DFT results

crystal & symmetry & functional & result \\
\hline
InFe$_{6}$Y$_{12}$ & Im$\bar{3}$ & r2SCAN meta-GGA & modulus of rigidity (G) 28.7 GPa; Young's modulus of elasticity 73.1 GPa; transverse contraction ratio 0.27; ρ$_{calc}$ 5.29 g/cm3; inverse volume compressibility 53.8 GPa; universal anisotropy 0.06 \\
MnNiRuSi & F-43m & r2SCAN meta-GGA & local magnetic moment on Mn 3.60 Bohr magnetons; local magnetic moment on Ni 0.81 Bohr magnetons; local magnetic moment on Ru 0.47 Bohr magnetons \\
manganese tetrafluoride & Pnma & r2SCAN+U+rVV10 & average partial charge on manganese by Bader partitioning 2.25 e; average partial charge on fluorine by Bader partitioning -0.56 e \\
MnBr$_{4}$ & P2/c & HSE06 hybrid DFT & theoretical energy band gap 0.50 eV \\